{"formula": "β-trisilicon tetranitride", "case": "P(Si)–B(Si), charge 0, atom: P with 4 N at 1.63 to 1.69 Å, part of the defect", "xc": "DFT (r2SCAN)", "ground-state Bader charge of P [e]": 3.44}
{"formula": "gas-phase dissociative ionization e⁻ + GaMe(NH3) → GaMe + NH3⁺ + 2 e⁻", "xc": "CCSD(T)//ωB97X-D3(BJ)", "remark": "not checked against measurements", "thermochemical threshold at 0 K [eV]": 10.43}
{"formula": "amorphous HfO2 with 6.7 OH per nm²", "case": "reaction BuCCH → C6H9* + H* (by C-H scission; BuCCH = 1-hexyne), 1.19 nm² cell", "xc": "ωB97M-V//r2SCAN+rVV10", "remark": "not checked against measurements; one patch of a glass that a learned potential made", "reaction energy from the separated reactants to the adsorbed products [eV]": -0.43}
{"formula": "amorphous SiO2 film surface with an areal OH density of 4.1/nm²", "case": "reaction O-H* + SiMe3(NEt2) → O-SiMe3* + HNEt2 (SiMe3(NEt2) = (diethylamino)trimethylsilane), slab cell with a surface area of 1.45 nm²", "xc": "ωB97M-V//r2SCAN+rVV10 with a CCSD(T) cluster correction", "remark": "r2SCAN+rVV10 missed its lab check on barriers; one patch of a glass that a learned potential made; the reference surface relaxed to a lower form; the slab has a lower form", "energy of the transition state with respect to the separated reactants [eV]": -0.67, "largest on-path barrier, referenced to a local minimum along the path [eV]": 0.54}
{"formula": "bare Ru(0001)", "case": "surface Ru atom (bonded to H and 9 Ru, and to B of the adsorbate; 0.1 Å above the adsorbate-free surface's top heavy atom; one of 3 alike) beside reacted B2H6 (split into B2H5 (on Ru) and H (on Ru)), coverage 0.99 per nm²", "xc": "RPBE ΔSCF on r2SCAN+rVV10 geometries", "remark": "its lab check passed, but had no case like this; other products may be lower", "binding energy of the Ru 3d5/2 photoemission line (zero at the Fermi level, calibrated using one measured line) [eV]": 279.82, "Ru 3d5/2 CLS relative to the substrate component [eV]": -0.17}
{"formula": "an O vacancy with added H near the interface of amorphous SiO2 on amorphous InGaZnO4", "case": "3.3 Å into the amorphous InGaZnO4 from interface 1", "xc": "DFT (r2SCAN)", "remark": "one site in one model; includes a wider rearrangement of the stack; not checked against measurements", "Eb(H) at constant q = +1 (vs. free H atom, Eb > 0 means bound) [eV]": 3.29}
{"formula": "α-germanium", "case": "N(Ge) defect, lowest-energy configuration for each charge state", "xc": "DD-r2SCAN", "(0/-1) defect level above the top of the valence band [eV]": 0.34, "dε(0/-1)/dP, referenced to the VBM [meV/GPa]": 20, "pressure derivative of the (0/-1) level depth below the conduction-band minimum [meV/GPa]": 29}
{"formula": "4H-SiC/SiO2 heterostructure formed on the polar faces (model no. 2)", "case": "C atom (bonded to 1 O at 1.46 Å and 3 Si at 1.90 to 1.92 Å; 0.7 Å into the 4H-SiC from the interface at the C face (000-1) of 4H-SiC) in a stack", "xc": "r2SCAN ΔSCF on HSE06 geometries", "remark": "atoms' shifts narrowly missed their lab check; one small model of the interface", "core-level shift (CLS) of C 1s from its mean binding energy at interior sites of the 4H-SiC [eV]": 1.96}
{"formula": "amorphous InGaZnO4", "case": "In atom (bonded to 5 O; 2.95 Å from the defect) at an O vacancy holding two H (charge 0; as one H on metal and a hydroxyl; the missing O was bonded to 3 In; nearest metals In at 2.0 Å, In at 2.1 Å, In at 2.3 Å, Zn at 3.0 Å and Zn at 3.2 Å)", "xc": "DFT (r2SCAN)", "remark": "such values missed their lab check, which had only other elements; a learned potential made the glass; it may ionize in a larger cell; includes a lasting rearrangement of the glass", "¹¹⁵In NMR quadrupolar coupling parameter C_Q [MHz]": -262, "η (EFG)": 0.68}
{"formula": "reactant complex (RC) for the abstraction ScCl3(g) + CH3(g) → ScCl2(g) + CH3Cl(g)", "case": "doublet spin state", "xc": "ωB97X-D3(BJ)", "ΔS(298 K, 1 bar) relative to separated reactants [J/(mol K)]": -114.7, "d(Sc–C) of the additional bond between the reactants [Å]": 2.53, "order of the additional scandium-carbon bond between the two reacting species from Mayer analysis": 0.41, "net Hirshfeld charge on the first reactant moiety [e]": -0.24, "net spin population on the first reactant fragment": 0.16}
{"formula": "amorphous multicomponent oxide with In, Ga and Zn cations in a mole ratio of 2:1:2", "case": "O vacancy (charge +1; the missing O was bonded to 2 Ga and 1 Zn; nearest metals Ga at 1.6 Å, Zn at 2.2 Å, Ga at 2.7 Å, Zn at 2.9 Å and Ga at 3.4 Å)", "xc": "LAK on r2SCAN geometries", "remark": "not checked against measurements; a learned potential made the glass; this form is never the stable one in HSE06", "standard deviation σ of the entire In, Ga and H hyperfine pattern in ESR [mT]": 98.2, "overall ESR hyperfine broadening from In, Ga and H nuclei (standard deviation σ, single dominant nucleus excluded) [mT]": 5.6, "spin PR (fraction of the ~160-atom supercell)": 0.037}
{"formula": "alpha-germanium(II) selenide", "sg": "Pnma", "case": "As(Se) defect, using elemental reference phases for the atomic chemical potentials", "xc": "r2SCAN+rVV10 with HSE06 band edges", "remark": "not checked against measurements", "formation energy ΔEf with the Fermi level at the center of the bandgap [eV]": 0.93, "favoured charge state with the Fermi energy at the middle of the band gap [e]": -1}
{"formula": "aqueous cleavage of the Ga-O bond of Ga(OH)2(H2O)-OSn(OH)3 (a cluster model of an oxide of In, Ga, Zn or Sn, such as IGZO or ITO) by F⁻", "case": "3 additional explicit water molecules, 1 M etchant, pathway in which the metal first binds the incoming group", "xc": "PBE0-D3(BJ)/SMD//B3LYP-D4", "remark": "this method missed its lab check; includes the metal's uptake of water; the metal may hold too few waters; forms with a further bridge, which can be much lower, were left out", "G(reactant complex) − G(separated reactants) at 25 °C [kJ mol⁻¹]": -57.0, "activation free energy ΔG‡ from the isolated reactants to TS1 at 25 °C (H transfer with formation of the Ga-F bond) [kJ mol⁻¹]": -35.9, "free energy at 25 °C of the intermediate with the bond unbroken and a new non-aqua ligand on the metal centre, relative to the isolated reactants [kJ mol⁻¹]": -63.7, "relative free energy of TS2 at 25 °C (Ga-O cleavage, separated reactants taken as zero) [kJ mol⁻¹]": -47.3, "free energy of the product complex with respect to the isolated reactants at 25 °C [kJ mol⁻¹]": -51.9}
{"formula": "reaction Zr(CH3NCH2)(N(CH3)2)3* → Zr(N(CH3)2)3* + CH3NCH2* on Si-terminated ZrSi2(021) (axes c < a < b)", "xc": "rev-vdW-DF2", "Zr-N bond length in the transition state (breaking bond) [Å]": 2.71, "magnitude of the imaginary vibrational wavenumber at the saddle point, slab kept rigid [cm^-1]": 130, "net Bader charge of the adsorbate at the transition state [e]": -0.75, "ZPE correction to Ea,fwd [eV]": -0.04}
{"formula": "gaseous AlMeF2", "case": "name: difluoro(methyl)aluminium", "xc": "CCSD(T)//ωB97X-D3(BJ)", "remark": "not checked against measurements", "adiabatic electron affinity [eV]": 0.40, "vertical detachment energy of the anion [eV]": 1.35}
{"formula": "surface reaction OH(ads) → H(ads) + O(ads) on Rh(211)", "xc": "harmonic transition-state theory on optB88-vdW//rev-vdW-DF2", "remark": "the same calculation in rev-vdW-DF2 missed its lab check on barriers", "log10 kf(200 °C) in s⁻¹": 4.1, "log10 kf(300 °C) in s⁻¹": 5.7, "log10 kf(400 °C) in s⁻¹": 6.8, "log10(k_rev/s⁻¹) at 300 °C, per site at unit coverages": 5.9}